First-principles data

GGA-PBEsol predicts that the band of the O-H stretch of OH bonded to Hf (one mode per cell) at the reacting site before the step O-H* + Hf(OMe)4 → O-Hf(OMe)3* + MeOH on hydroxylated ($\bar{1}$11) surface of monoclinic HfO$_2$ with 2.3 terminal OH/nm² and 2.3 bridging OH/nm² (cell covering 1.3 square nanometres) (remark: such values missed their lab check in r2SCAN+rVV10) has a ν̃_harm of 3704 cm^-1.
r2SCAN+rVV10 gives the band of the antisymmetric Mo-O stretch of O bonded to Mo and Si (mixed with the Si-O stretch of OH bonded to Si; one mode per cell) at the reacting site after the step O-H* + O-MoCl4* → (O)2MoCl3* + HCl (earlier: MoCl5 binds at O-H and loses Cl as HCl) on amorphous SiO$_2$ with 4.1 OH/nm² (cell covering 1.5 square nanometres) (remark: such values missed their lab check in r2SCAN+rVV10; one small patch, and a learned potential made the glass; the product may have lower forms) a ν̃_harm of 947 cm^-1 and a harmonic freq. (deuterated, H → D) of 941 cm^-1.
r²SCAN gives the Co$_{i}$–C$_{Si}$ center in diamond cubic Si (charge 0, C2v symmetry, local vibrational mode: the highest of 3 found about its light atoms) (remark: further local modes may be missing) a ν$_{harm}$ of 636 cm^-1, a harmonic wavenumber for a supercell of 64 lattice sites with single-k-point sampling of 634 cm^-1, a vibrational frequency in the harmonic approximation with the defect's C labelled as ¹³C rather than ¹²C of 616 cm^-1 and a wavenumber ν̃ in the harmonic approximation (Si-30 replacing one Si-28 atom 1.98 Å away from the defect's C) of 634 cm^-1.
HSE06 at r2SCAN's lattice predicts that the O$_{N}$–B$_{Al}$ center in wurtzite AlN [P6$_3$mc] (charge +1, Cs symmetry, local vibrational mode: the 2nd highest of 2) (remark: may lie within the host's longitudinal optical band) has a ν$_{harm}$ of 977 cm^-1.
ωB97X-D3(BJ) gives gaseous AsFBr (name: bromofluoroarsenic) a harmonic wave number ν̃ of vibration 1 of 3 in order of increasing energy of 193 cm^-1, a harmonic wave number ν̃ of vibration 2 of 3 in order of increasing energy of 328 cm^-1 and a harmonic wave number ν̃ of vibration 3 of 3 in order of increasing energy of 693 cm^-1.
PBEsol at r2SCAN's lattice predicts that a Si$_{Ga}$ center in hexagonal GaN (charge +1, C3v symmetry, local vibrational mode: the 3rd highest of 5, mainly a stretch of N-Si) (remark: may lie within the host's longitudinal optical band) has a ν$_{harm}$ of 742 cm^-1.
r2SCAN+rVV10 gives the band of the symmetric Ge-H stretch of GeH3 bonded to Ge (one mode per cell) at the reacting site after the step GeH4(g) → GeH3* + H* (at two bonded surface atoms (bare Ge and bare Ge)) on (110)-oriented germanium with hydrogen surface termination outside the reaction site (cell covering 1.4 square nanometres) (remark: the product may have lower forms) a ν̃_harm of 2112 cm^-1, a ν$_{anh}$ (Morse estimate) of 2034 cm^-1 and a harmonic freq. (deuterated, H → D) of 1498 cm^-1.
r²SCAN predicts that the O$_{i}$–H$_{i}$ center in hafnium zirconium oxide HfZrO$_4$ [Pc] (polar orthorhombic phase, Hf and Zr in alternate (001) planes, charge -3, C1 symmetry, local vibrational mode: the 4th highest of 4, mostly of atoms other than the defect's H and O) (remark: its lab check passed, but had no case like this; may lie within the host's longitudinal optical band) has a ν$_{harm}$ of 799 cm^-1 and a harmonic wavenumber after ¹⁶O → ¹⁸O isotopic substitution of the defect's oxygen of 797 cm^-1.